F-43m GaSb(110) on Fm-3m Xe(110); r2SCAN+rVV10; work of separation per unit area: 0.191 J m⁻²; minimum atom–atom distance between film and substrate: 3.70 Å; interface dipole Δ: 0.391 eV
TiAl3-type NbGa3(112)/orthorhombic AlInN2(010) [wurtzite (10-10)] interface; r2SCAN+rVV10 (remark: this method failed a lab check: work of separation); work of separation per unit area: 2.08 J m⁻²
face-centered cubic Pt(111)/orthorhombic KO(111) interface; r2SCAN+rVV10 (remark: this method failed a lab check: work of separation); work of separation per unit area: 0.743 J m⁻²
tetragonal Sn(100)/orthorhombic YGe3(010) interface; r2SCAN+rVV10; work of separation per unit area: 1.91 J m⁻²; minimum atom–atom distance between film and substrate: 3.10 Å; contact potential difference V_CPD: 1.33 eV